Simulation summary

We ran a mean-field microkinetic model on r2SCAN+rVV10//rev-vdW-DF2 (worse than guessing on published processes) on thermal Ir ALD (precursor: Ir(COD)Cp, reactant: O3, substrate: Ir(211)) (doses: 10 Pa for 2 s then 100 Pa for 10 s, with 5 s purges, cod: 1,5-cyclooctadiene) (remark: this model missed its lab check; every site acts as a step edge in the model; the precursor already loosens a ligand as it lands; the model has no sink for the precursor's carbon, so any that stays limits growth; crowding rests on a rough rule; saturation is unsure, as dense layers rebuild the surface; self-limited growth) and found that its net Ir deposition per ALD cycle at 400 °C is 1.6 atoms/nm².